Relaxed structures from a DFT study of Fe on Ga's site at the Ga core of the perfect 60° dislocation in GaAs (F-43m)

They can include metastable forms and reference structures, such as a clean host or a free molecule. Learned potentials proposed many of the starting structures, and made any amorphous part.

The defect in the dipole's cell (As288FeGa287, net moment 5 μB), relaxed in r2SCAN:
576
Lattice="18.9511 -19.7375 -0.8986 22.6495 19.7375 0.508 0 0 16.0337" pbc="T T T"
As 24.816 -0.431 -0.235
As 23.011 -3.706 0.009
Ga 18.336 -2.88 -0.002
Ga 25.316 -2.869 0.018
Ga 23.183 -6.168 0.142
As 16.1 -3.755 0.087
As 20.647 -16.859 0.212
Ga 23.027 -16.024 0.208
As 23.192 -13.556 0.237
As 25.609 -10.271 0.232
Ga 20.93 -9.451 0.224
As 20.877 -6.99 0.164
As 27.961 -6.913 0.209
Ga 16.268 -6.196 0.225
As 30.329 -3.42 0.231
Ga 16.123 -16.036 0.271
As 16.277 -13.582 0.329
Ga 25.555 -12.763 0.253
Ga 18.581 -12.74 0.268
As 18.626 -10.284 0.268
Ga 27.955 -9.434 0.273
Ga 30.3 -5.98 0.282
Ga 14.069 -9.483 0.388
As 14.012 -7.06 0.392
Ga 11.645 -3.018 0.42
As 11.137 -0.643 0.389
As 11.785 -10.293 0.513
Ga 32.872 -2.747 0.498
Ga 9.476 -6.37 0.624
As 7.163 -7.051 0.728
As 9.471 -3.988 0.748
As 40.427 -0.436 0.666
As 33.495 -0.322 0.74
Ga 35.908 0.444 0.698
As 36.46 2.867 0.84
Ga 5.17 -2.857 0.879
Ga 1.199 0.443 1.05
Ga 32.134 3.957 1.009
Ga 34.442 7.038 0.963
As 5.709 -0.441 1.075
Ga 8.135 0.33 1.07
As 8.823 2.744 1.14
As 29.897 3.09 1.143
As 32.128 6.348 1.062
Ga 27.562 7.075 1.242
Ga 29.815 10.279 1.166
Ga 11.357 3.45 1.266
As 11.316 6.003 1.251
Ga 13.651 6.924 1.327
As 13.658 9.446 1.277
As 27.523 9.495 1.259
Ga 16.003 10.272 1.35
Ga 25.332 13.588 1.342
Ga 25.441 3.746 1.411
As 18.405 6.153 1.407
As 25.313 6.191 1.353
Ga 20.711 6.983 1.403
As 20.669 9.444 1.377
Ga 22.974 10.282 1.352
As 23.028 12.738 1.382
As 16.065 12.76 1.357
Ga 18.425 13.557 1.399
As 25.503 16.04 1.422
As 14.446 -0.544 1.547
As 16.252 2.835 1.462
As 23.207 2.862 1.502
Ga 18.554 3.687 1.49
As 18.622 16.021 1.462
Ga 20.997 16.865 1.468
As 21.361 -0.439 1.748
As 28.235 -0.382 1.745
Ga 16.675 0.386 1.667
Ga 23.617 0.423 1.727
As 19.518 -3.716 2.024
As 26.64 -3.613 2.05
Ga 21.793 -2.88 1.984
Ga 14.933 -2.93 2.074
Ga 30.247 0.871 2.071
Ga 19.539 -16.021 2.224
Ga 22.043 -12.73 2.242
As 22.099 -10.262 2.23
Ga 24.43 -9.444 2.226
As 17.422 -7.014 2.229
As 24.399 -6.964 2.162
Ga 19.7 -6.171 2.159
Ga 26.728 -6.109 2.186
Fe 28.968 -2.73 2.158
As 17.202 -16.882 2.261
As 19.713 -13.562 2.264
Ga 15.181 -12.731 2.347
As 29.12 -10.315 2.295
Ga 17.484 -9.46 2.277
As 31.479 -6.885 2.313
As 15.2 -10.297 2.377
Ga 12.872 -6.265 2.414
As 12.75 -3.852 2.403
Ga 10.641 -9.522 2.541
Ga 33.856 -6.121 2.456
As 34.015 -3.637 2.511
As 10.615 -7.124 2.6
Ga 36.451 -2.862 2.572
As 36.968 -0.431 2.689
Ga 39.352 0.422 2.68
Ga 6.075 -6.208 2.756
Ga 8.461 -3.096 2.794
Ga 32.559 0.719 2.791
As 6.159 -3.777 2.857
Ga 35.458 3.784 2.865
As 35.539 6.207 2.946
As 2.271 -0.415 3.048
As 33.166 3.076 2.984
As 9.049 -0.728 3.096
Ga 4.65 0.437 3.078
As 5.206 2.865 3.108
Ga 7.654 3.621 3.139
Ga 30.997 7.113 3.09
As 30.966 9.515 3.147
Ga 28.762 3.899 3.164
As 7.761 6.114 3.163
As 28.719 6.307 3.226
Ga 10.14 6.892 3.235
As 12.668 2.705 3.308
As 24.113 9.457 3.349
Ga 12.49 10.322 3.26
Ga 26.395 10.306 3.28
As 26.426 12.741 3.33
Ga 13.146 0.233 3.43
As 26.596 2.917 3.42
Ga 14.987 3.636 3.423
As 14.878 6.123 3.355
As 21.882 6.161 3.412
Ga 17.206 6.967 3.398
Ga 24.16 7.009 3.362
As 17.18 9.444 3.363
Ga 19.509 10.264 3.381
As 19.572 12.73 3.4
Ga 21.901 13.565 3.396
Ga 24.433 16.89 3.442
As 19.765 2.859 3.52
Ga 22.038 3.705 3.491
As 22.098 16.023 3.462
As 17.898 -0.445 3.719
Ga 20.157 0.412 3.711
Ga 27.041 0.5 3.716
As 24.821 -0.434 3.773
As 23.015 -3.707 4.018
Ga 18.336 -2.879 4.007
Ga 25.324 -2.873 4.007
Ga 23.184 -6.169 4.149
As 16.101 -3.754 4.096
As 20.647 -16.859 4.22
Ga 23.027 -16.024 4.216
As 23.192 -13.556 4.245
As 25.611 -10.27 4.24
Ga 20.93 -9.451 4.231
As 20.877 -6.99 4.171
As 27.967 -6.91 4.214
Ga 16.269 -6.194 4.233
As 30.366 -3.435 4.173
Ga 16.123 -16.036 4.278
As 16.277 -13.582 4.337
Ga 25.556 -12.763 4.261
Ga 18.581 -12.74 4.275
As 18.626 -10.284 4.276
Ga 27.957 -9.432 4.278
Ga 30.314 -5.983 4.291
Ga 14.071 -9.48 4.396
As 14.013 -7.058 4.4
Ga 11.645 -3.018 4.428
As 11.137 -0.643 4.398
As 11.787 -10.289 4.522
Ga 32.873 -2.756 4.518
Ga 9.476 -6.371 4.632
As 7.163 -7.051 4.736
As 40.427 -0.436 4.674
As 33.499 -0.327 4.75
Ga 35.908 0.442 4.705
As 9.471 -3.988 4.756
As 36.46 2.866 4.848
Ga 5.17 -2.857 4.887
Ga 32.138 3.969 5.019
Ga 34.446 7.043 4.971
As 5.709 -0.441 5.084
Ga 8.135 0.33 5.078
Ga 1.199 0.443 5.058
As 8.823 2.744 5.148
As 32.132 6.357 5.07
As 29.901 3.112 5.154
Ga 27.563 7.073 5.249
Ga 29.816 10.279 5.174
Ga 11.357 3.45 5.274
As 11.316 6.003 5.259
Ga 13.651 6.924 5.336
As 13.658 9.445 5.285
As 27.524 9.494 5.267
Ga 25.444 3.743 5.421
As 18.405 6.153 5.416
As 25.314 6.188 5.361
Ga 20.71 6.983 5.412
As 20.669 9.444 5.386
Ga 16.003 10.272 5.359
Ga 22.974 10.282 5.361
As 23.028 12.738 5.391
As 16.066 12.76 5.365
Ga 18.425 13.557 5.408
Ga 25.332 13.589 5.351
As 25.503 16.04 5.43
As 16.252 2.835 5.47
As 23.21 2.861 5.51
Ga 18.554 3.687 5.499
As 18.623 16.021 5.469
Ga 20.997 16.865 5.476
As 14.446 -0.544 5.556
Ga 16.675 0.387 5.676
Ga 23.621 0.422 5.737
As 21.364 -0.44 5.756
As 28.275 -0.362 5.771
As 19.522 -3.716 6.032
Ga 21.797 -2.88 5.994
As 26.611 -3.654 6.062
Ga 14.933 -2.929 6.082
Ga 28.966 -2.779 6.111
Ga 30.267 0.903 6.072
Ga 19.538 -16.022 6.232
As 22.095 -10.267 6.238
Ga 24.426 -9.451 6.233
As 17.423 -7.013 6.237
As 24.393 -6.974 6.169
Ga 19.701 -6.17 6.168
Ga 26.72 -6.133 6.192
As 17.201 -16.883 6.269
As 19.711 -13.563 6.272
Ga 22.041 -12.732 6.25
As 29.12 -10.315 6.302
Ga 17.486 -9.459 6.286
As 31.483 -6.89 6.323
Ga 15.183 -12.729 6.356
As 15.201 -10.295 6.385
Ga 12.872 -6.264 6.423
As 12.75 -3.851 6.411
Ga 10.641 -9.521 6.549
Ga 33.859 -6.124 6.468
As 34.026 -3.641 6.523
As 10.615 -7.123 6.609
Ga 36.457 -2.863 6.582
As 36.97 -0.431 6.697
Ga 39.353 0.422 6.688
Ga 6.075 -6.209 6.764
Ga 8.461 -3.096 6.803
Ga 32.57 0.728 6.794
As 6.159 -3.777 6.866
Ga 35.463 3.789 6.872
As 33.172 3.084 6.991
As 35.541 6.211 6.954
As 9.049 -0.728 7.104
As 2.271 -0.415 7.056
Ga 4.65 0.437 7.086
As 5.206 2.865 7.117
Ga 7.654 3.621 7.147
Ga 30.998 7.115 7.098
Ga 28.76 3.906 7.175
As 7.761 6.114 7.171
As 28.718 6.312 7.237
Ga 10.14 6.892 7.242
As 30.966 9.517 7.156
As 12.667 2.705 7.317
Ga 12.49 10.318 7.27
Ga 26.395 10.305 7.287
As 26.427 12.741 7.338
Ga 13.145 0.233 7.438
As 26.598 2.913 7.429
Ga 14.987 3.636 7.431
As 14.878 6.123 7.364
As 21.883 6.16 7.42
Ga 17.206 6.967 7.406
Ga 24.161 7.008 7.37
As 17.18 9.444 7.372
As 24.113 9.456 7.357
Ga 19.509 10.264 7.39
As 19.573 12.73 7.409
Ga 21.901 13.565 7.405
As 19.765 2.858 7.528
Ga 22.039 3.704 7.499
As 22.098 16.023 7.471
Ga 24.433 16.89 7.45
As 17.9 -0.446 7.727
Ga 20.159 0.412 7.719
Ga 27.046 0.496 7.725
As 24.825 -0.433 7.784
As 23.02 -3.707 8.027
Ga 18.338 -2.879 8.015
Ga 25.327 -2.87 8.024
As 16.102 -3.754 8.104
As 20.646 -16.859 8.228
Ga 23.027 -16.025 8.225
As 25.609 -10.273 8.248
Ga 20.93 -9.451 8.24
As 20.877 -6.991 8.18
As 27.96 -6.918 8.223
Ga 16.27 -6.194 8.241
Ga 23.184 -6.171 8.157
As 30.341 -3.435 8.208
Ga 16.124 -16.035 8.287
As 16.278 -13.581 8.345
As 23.191 -13.557 8.254
Ga 25.555 -12.764 8.269
Ga 18.582 -12.74 8.284
As 18.626 -10.284 8.285
Ga 27.955 -9.438 8.288
Ga 30.303 -5.991 8.292
Ga 14.071 -9.48 8.404
As 14.014 -7.058 8.409
Ga 11.644 -3.017 8.437
As 11.137 -0.642 8.407
As 11.787 -10.289 8.53
Ga 32.88 -2.74 8.514
Ga 9.476 -6.37 8.64
As 7.163 -7.05 8.744
As 40.428 -0.436 8.683
Ga 35.913 0.445 8.713
As 9.471 -3.988 8.765
As 33.502 -0.318 8.756
Ga 5.17 -2.857 8.895
As 36.462 2.868 8.857
Ga 32.139 3.97 9.026
Ga 34.446 7.043 8.98
As 5.709 -0.441 9.092
Ga 8.135 0.33 9.086
Ga 1.199 0.443 9.067
As 32.133 6.358 9.079
As 8.822 2.744 9.156
As 29.902 3.112 9.162
Ga 29.816 10.28 9.183
Ga 11.357 3.45 9.282
As 11.315 6.003 9.268
Ga 13.651 6.923 9.345
Ga 27.562 7.076 9.258
As 13.658 9.445 9.295
As 27.523 9.496 9.276
Ga 25.445 3.743 9.427
As 18.405 6.153 9.424
As 25.314 6.188 9.369
Ga 20.711 6.983 9.419
As 20.67 9.444 9.394
Ga 16.003 10.27 9.368
Ga 22.974 10.282 9.368
As 23.028 12.738 9.399
As 16.067 12.758 9.376
Ga 18.426 13.557 9.417
Ga 25.333 13.588 9.359
As 25.504 16.04 9.439
As 16.251 2.835 9.478
As 23.21 2.861 9.518
Ga 18.553 3.687 9.507
As 18.625 16.021 9.48
Ga 20.998 16.864 9.486
As 14.446 -0.544 9.564
Ga 16.675 0.386 9.683
Ga 23.621 0.422 9.745
As 21.364 -0.44 9.765
As 28.274 -0.356 9.787
As 19.522 -3.716 10.041
Ga 21.798 -2.881 10.001
As 26.606 -3.655 10.078
Ga 14.933 -2.929 10.09
Ga 28.949 -2.768 10.14
Ga 30.269 0.904 10.082
Ga 19.538 -16.022 10.241
As 22.095 -10.267 10.247
Ga 24.425 -9.452 10.242
As 17.423 -7.013 10.246
As 24.391 -6.975 10.178
Ga 19.701 -6.171 10.176
Ga 26.719 -6.136 10.203
As 17.202 -16.883 10.278
As 19.711 -13.563 10.281
Ga 22.041 -12.733 10.259
As 29.119 -10.316 10.312
Ga 17.486 -9.459 10.294
As 31.477 -6.884 10.329
Ga 15.183 -12.729 10.364
As 15.201 -10.295 10.393
Ga 12.872 -6.264 10.431
As 12.75 -3.851 10.419
Ga 33.855 -6.122 10.474
As 34.016 -3.637 10.527
Ga 10.641 -9.521 10.558
As 10.616 -7.123 10.617
Ga 36.453 -2.862 10.589
As 36.971 -0.431 10.706
Ga 39.354 0.422 10.696
Ga 6.075 -6.208 10.773
Ga 8.461 -3.096 10.811
Ga 32.571 0.73 10.804
As 6.159 -3.777 10.874
Ga 35.464 3.789 10.881
As 33.172 3.085 10.999
As 35.541 6.211 10.962
As 9.049 -0.728 11.113
As 2.271 -0.415 11.065
Ga 4.65 0.437 11.095
As 5.206 2.864 11.125
Ga 30.998 7.116 11.107
Ga 7.654 3.621 11.155
Ga 28.76 3.906 11.183
As 7.761 6.113 11.179
As 28.718 6.312 11.245
As 30.967 9.517 11.165
As 12.667 2.705 11.325
Ga 10.14 6.891 11.251
Ga 12.488 10.321 11.278
Ga 26.395 10.306 11.297
As 26.427 12.741 11.347
Ga 13.145 0.233 11.447
As 26.596 2.915 11.438
Ga 14.987 3.636 11.44
As 14.878 6.123 11.373
As 21.882 6.161 11.428
Ga 17.206 6.966 11.415
Ga 24.16 7.009 11.376
As 17.18 9.443 11.381
As 24.113 9.458 11.365
Ga 19.509 10.264 11.399
As 19.573 12.729 11.418
Ga 21.902 13.565 11.413
As 19.764 2.858 11.536
Ga 22.037 3.705 11.506
As 22.099 16.023 11.479
Ga 24.434 16.89 11.459
As 17.898 -0.446 11.735
Ga 20.157 0.412 11.727
Ga 27.042 0.499 11.739
As 24.823 -0.432 11.794
As 23.017 -3.708 12.036
Ga 18.337 -2.88 12.022
Ga 25.323 -2.869 12.039
As 16.101 -3.754 12.112
As 20.646 -16.859 12.237
Ga 23.027 -16.025 12.233
Ga 20.929 -9.452 12.249
As 20.876 -6.991 12.189
As 27.959 -6.918 12.233
Ga 16.27 -6.195 12.25
Ga 23.183 -6.171 12.167
As 30.337 -3.431 12.223
Ga 16.124 -16.035 12.296
As 23.191 -13.557 12.262
Ga 25.555 -12.764 12.278
Ga 18.581 -12.74 12.293
As 18.625 -10.285 12.293
As 25.609 -10.273 12.257
Ga 27.955 -9.437 12.297
Ga 30.301 -5.988 12.303
As 16.277 -13.581 12.354
Ga 14.071 -9.48 12.413
As 14.014 -7.058 12.417
Ga 11.644 -3.017 12.445
As 11.137 -0.642 12.415
As 11.787 -10.289 12.539
Ga 32.878 -2.739 12.525
Ga 9.476 -6.371 12.649
As 40.427 -0.436 12.692
Ga 35.914 0.445 12.722
As 7.163 -7.051 12.753
As 9.471 -3.988 12.773
As 33.503 -0.318 12.764
Ga 5.171 -2.857 12.904
As 36.462 2.868 12.865
Ga 32.139 3.969 13.035
Ga 34.446 7.043 12.988
As 5.709 -0.44 13.101
Ga 8.135 0.33 13.095
Ga 1.199 0.442 13.075
As 32.133 6.358 13.087
As 8.822 2.744 13.165
As 29.902 3.111 13.169
Ga 29.816 10.279 13.192
Ga 11.357 3.45 13.291
As 11.315 6.003 13.277
Ga 27.562 7.075 13.267
As 13.657 9.448 13.303
As 27.524 9.495 13.285
Ga 25.44 3.748 13.431
As 18.405 6.152 13.433
As 25.312 6.192 13.377
Ga 13.651 6.925 13.353
Ga 20.711 6.983 13.428
As 20.67 9.444 13.402
Ga 16.003 10.272 13.376
Ga 22.974 10.282 13.377
As 23.029 12.738 13.408
As 16.065 12.76 13.382
Ga 18.425 13.557 13.425
Ga 25.333 13.589 13.368
As 25.504 16.04 13.448
As 16.252 2.835 13.487
As 23.207 2.862 13.526
Ga 18.553 3.686 13.515
As 18.623 16.021 13.486
Ga 20.997 16.865 13.494
As 14.446 -0.544 13.572
Ga 16.675 0.386 13.692
As 21.361 -0.44 13.772
As 28.268 -0.356 13.801
Ga 23.616 0.423 13.752
As 19.519 -3.716 14.049
Ga 21.794 -2.88 14.008
As 26.603 -3.653 14.091
Ga 14.933 -2.93 14.099
Ga 30.265 0.904 14.091
Ga 19.538 -16.022 14.25
As 24.391 -6.975 14.187
Ga 19.701 -6.171 14.185
Ga 26.718 -6.133 14.213
Ga 28.949 -2.769 14.163
As 17.201 -16.883 14.287
As 19.711 -13.563 14.289
Ga 22.041 -12.733 14.267
As 22.095 -10.267 14.255
As 29.119 -10.315 14.321
Ga 17.485 -9.46 14.303
Ga 24.425 -9.451 14.251
As 17.423 -7.013 14.254
As 31.477 -6.881 14.339
Ga 15.182 -12.73 14.373
As 15.201 -10.295 14.402
Ga 12.872 -6.265 14.439
As 12.75 -3.852 14.428
Ga 33.856 -6.121 14.482
As 34.018 -3.637 14.534
Ga 10.641 -9.522 14.566
As 10.615 -7.124 14.626
Ga 36.454 -2.862 14.598
As 36.969 -0.431 14.716
Ga 39.352 0.422 14.706
Ga 6.075 -6.208 14.782
Ga 8.461 -3.096 14.82
Ga 32.567 0.727 14.811
As 6.159 -3.777 14.883
Ga 35.463 3.788 14.89
As 33.172 3.082 15.006
As 35.54 6.21 14.971
As 9.049 -0.728 15.122
As 2.271 -0.415 15.073
Ga 4.65 0.437 15.103
As 5.206 2.865 15.134
Ga 30.997 7.114 15.116
Ga 7.654 3.621 15.164
Ga 28.761 3.903 15.193
As 7.761 6.114 15.188
As 30.966 9.515 15.174
As 12.668 2.705 15.334
As 28.719 6.31 15.254
Ga 10.14 6.892 15.26
Ga 12.487 10.323 15.288
Ga 26.395 10.306 15.305
As 26.59 2.926 15.442
Ga 14.987 3.636 15.448
As 14.878 6.123 15.38
As 21.882 6.161 15.437
Ga 17.206 6.966 15.423
Ga 24.16 7.008 15.386
As 17.18 9.444 15.388
As 24.113 9.457 15.374
Ga 19.509 10.264 15.407
As 19.573 12.73 15.425
As 26.427 12.741 15.355
Ga 21.902 13.565 15.421
Ga 13.146 0.233 15.455
As 19.764 2.858 15.545
Ga 22.037 3.705 15.516
As 22.098 16.023 15.488
Ga 24.433 16.89 15.467
As 17.898 -0.446 15.744
Ga 20.157 0.411 15.736
Ga 27.029 0.516 15.742
